{"compound": "As1 Li2 Rh1", "space_group": "F-43m, #216", "method": "r²SCAN", "E_form [eV per atom]": -0.6}
{"compound": "As1 Ca1 H1 Ni1", "space_group": "P3m1, #156", "method": "r²SCAN", "volume per atom [Å3/atom]": 15}
{"compound": "K3AsO3", "space_group": "P213", "system": "temperature: 300", "method": "Boltzmann equation in PET-MAD, on a structure that the potential relaxed and DFT didn't", "Tr(κ_L)/3 at 300 K (BTE, ML interatomic potential) [W m⁻¹ K⁻¹]": 0.79, "BTE-calculated κ_latt in the direction of easiest heat flow at 300 K (ML interatomic potential) [W m⁻¹ K⁻¹]": 0.79, "phonon thermal conductivity κ_ph in the direction where it is lowest, from the Boltzmann equation with an ML potential at 300 K [W m⁻¹ K⁻¹]": 0.79, "ratio of maximum to minimum directional lattice thermal conductivity at 300 K from the Boltzmann transport equation with a machine learning interatomic potential": 1.00, "orientation-averaged phonon thermal conductivity at 300 K excluding phonon-isotope scattering (BTE with MLIP force constants) [W m⁻¹ K⁻¹]": 0.79, "MLIP-predicted mean relative line width of the phonon modes at 300 K from the Peierls-Boltzmann equation [%]": 5.7}
{"compound": "Cd1 Ge2 Tm2", "space_group": "P4/mbm, #127", "method": "r²SCAN", "E_form [eV per atom]": -0.8}
{"compound": "Ir1 Sb2", "space_group": "P2₁/c, #14", "system": "temperature: 300", "method": "Boltzmann equation in r2SCAN", "average lattice thermal conductivity at 300 K from the Boltzmann transport equation with r2SCAN [W m⁻¹ K⁻¹]": 14.10}
{"compound": "Na1 Ni1 Se1", "space_group": "P4/nmm, #129", "method": "r²SCAN", "visible light transmittance of a film 200 nm thick [%]": 0.0}
{"compound": "VIr2B2", "space_group": "Cc", "method": "r²SCAN", "remark": "the magnetic order is undecided", "largest atom-resolved magnetic moment [Bohr magnetons]": 0.39, "magnetization [T]": 0.00, "unsigned degree of spin polarisation at E_F [%]": 0.0, "lowest energy among non-FM spin configurations, referenced to FM [meV per magnetic atom]": -2}
{"compound": "As4 Ba2 Cd3 Mn1", "space_group": "P2₁/m, #11", "method": "r2SCAN+rVV10", "electron effective mass m* [mₑ]": 0.96}